Computed values

[ωB97M-V//r2SCAN+rVV10] α-cristobalite SiO₂(101) with 4.9 Q3 silanols (single Si-OH) per nm², reaction O-Zr(NMe2)3* + H → O-Zr(NMe2)2* + HNMe2 (ligand's removal by a hydrogen atom; following O-H* + Zr(NMe2)4 → O-Zr(NMe2)3* + HNMe2; the grafted Zr is bonded to one O and one OH of the surface), 1.63 nm² supercell (remark: not checked against measurements; a lower path may exist): E_TS relative to separated reactants = -0.25 eV